First-principles data

Hf3ZrNb2V2N8 (P1) / HSE06 (remark: doubtful: the cells may differ in a second way, such as a distortion that only some of them made, so their differences needn't come from the stated change) / formation energy referenced to the Cm phases of Hf2NbVN4 and Zr2NbVN4: -7.194 meV per atom